Simulation summary

With DFT (LDA), we obtain for NdAlSi₂ in #164 (biaxially strained by +1.6% in the (0001) plane) a density of states within about 0.2 eV of the Fermi energy of 3.302 states/eV per atom, a spin polarisation near the Fermi level of 90.07 % and a largest atomic spin magnetic moment of 3.226 μB.

Calculations on FeIrAs in #189 (lattice parameters set to FeCoAs values) with TM yield a density of states within about 0.2 eV of the Fermi energy of 0.193 states/eV per atom, a spin polarisation near the Fermi level of -34.92 % and a largest atomic spin magnetic moment of 2.021 μB.

With optPBE-vdW, we obtain for Ir₃Pb₄ in #166 a density of states within about 0.2 eV of the Fermi energy of 0.615 states/eV per atom.

Calculations on Ti₅Co₄Ag in #123 with DFT-PBEsol yield a density of states within about 0.2 eV of the Fermi energy of 1.171 states/eV per atom, a spin polarisation near the Fermi level of 12.10 % and a largest atomic spin magnetic moment of 0.598 μB.

Calculations on HfPdAg in #107 (under uniaxial strain of -0.5% in the [110] direction) with vdW-DF2 yield a density of states within about 0.2 eV of the Fermi energy of 0.463 states/eV per atom, an average electron speed at the Fermi level of 4.763 10⁵ m/s, an energy difference ΔE with respect to the unstrained lattice of 0.261 meV per atom and a σ (uniaxial, tension positive) of -0.879 GPa.

Calculations on NbMo₇ in #123 (P = 10 GPa) with hybrid DFT (HSE06) yield a density of states within about 0.2 eV of the Fermi energy of 0.382 states/eV per atom.

Calculations on HfPd in #129 ((110) in-plane biaxial strain of +3%, no out-of-plane cell relaxation) with r²SCAN+rVV10 yield a density of states within about 0.2 eV of the Fermi energy of 0.888 states/eV per atom and an average electron speed at the Fermi level of 2.341 10⁵ m/s.

Calculations on PbVNO₂ in #123 with rSCAN yield a density of states within about 0.2 eV of the Fermi energy of 0.274 states/eV per atom.

Calculations on Nb₃Co₂Cu in #123 with BEEF-vdW yield a density of states within about 0.2 eV of the Fermi energy of 1.059 states/eV per atom.

Calculations on CdZr₃N in #63 with DFT-PBEsol yield a density of states within about 0.2 eV of the Fermi energy of 0.560 states/eV per atom, a Voigt–Reuss–Hill shear modulus of 69.89 GPa, an E_VRH of 178.3 GPa, a Poisson's ratio (Voigt–Reuss–Hill average) of 0.276, a polycrystalline P-wave velocity of 5.504 km/s and a polycrystalline transverse sound velocity of 3.063 km/s.

With DFT (r2SCAN), we obtain for In₃Se₄ in #166 (P = 4 GPa) a density of states within about 0.2 eV of the Fermi energy of 0.150 states/eV per atom.

Calculations on Pt₄AgPdPb₂ in #12 (lattice parameters set to Pt₄AgPdGe₂ values) with DFT (LDA) yield a density of states within about 0.2 eV of the Fermi energy of 0.334 states/eV per atom.

With DFT-PBEsol, we obtain for HfRu₂Cu in #123 a density of states within about 0.2 eV of the Fermi energy of 1.130 states/eV per atom and an average electron speed at the Fermi level of 3.355 10⁵ m/s.

Calculations on Fe₃NiSi₄ in #146 with DFT (r2SCAN) yield a density of states within about 0.2 eV of the Fermi energy of 0.266 states/eV per atom, a spin polarisation near the Fermi level of -54.95 % and a largest atomic spin magnetic moment of 0.769 μB.

Calculations on Pt3SSe2Te3 in P3m1 with r²SCAN+rVV10 yield a density of states within about 0.2 eV of the Fermi energy of 0.268 states/eV per atom.

Calculations on 2H-TaTe₂ with DFT (LDA) yield a density of states within about 0.2 eV of the Fermi energy of 0.949 states/eV per atom.

With BEEF-vdW, we obtain for Pt₅RuZn₄ in #123 a density of states within about 0.2 eV of the Fermi energy of 0.560 states/eV per atom.

With PBEsol+SOC, we obtain for SrIrNi in Imma a density of states within about 0.2 eV of the Fermi energy of 0.757 states/eV per atom.

With DFT-PBEsol, we obtain for TiRh2Al in P4/mmm a density of states within about 0.2 eV of the Fermi energy of 0.750 states/eV per atom and an average electron speed at the Fermi level of 3.060 10⁵ m/s.

With r²SCAN+rVV10, we obtain for AgCu₄NiSn₂ in #6 ((010) in-plane biaxial strain of +2%, no out-of-plane cell relaxation) a density of states within about 0.2 eV of the Fermi energy of 0.384 states/eV per atom.

With DFT-PBEsol, we obtain for LaIr₂Al₂ in #139 a density of states within about 0.2 eV of the Fermi energy of 0.510 states/eV per atom, a Voigt–Reuss–Hill shear modulus of 55.54 GPa, an E_VRH of 145.2 GPa, a single-crystal elastic constant C11 of 201.8 GPa, a single-crystal elastic constant C12 of 104.4 GPa and a single-crystal elastic constant C13 of 85.45 GPa.

With TASK, we obtain for TiCr₂S₆ in #12 (under uniaxial strain of +0.75% in the [010] direction) a density of states within about 0.2 eV of the Fermi energy of 0.389 states/eV per atom, a spin polarisation near the Fermi level of 55.97 % and a largest atomic spin magnetic moment of 3.026 μB.

With DFT (r2SCAN), we obtain for NiAgRh₅ in #160 a density of states within about 0.2 eV of the Fermi energy of 1.113 states/eV per atom, a spin polarisation near the Fermi level of -7.16 % and a largest atomic spin magnetic moment of 0.853 μB.

Calculations on Sc2SbSe in R-3m with DFT (LDA) yield a density of states within about 0.2 eV of the Fermi energy of 0.503 states/eV per atom and an average electron speed at the Fermi level of 4.795 10⁵ m/s.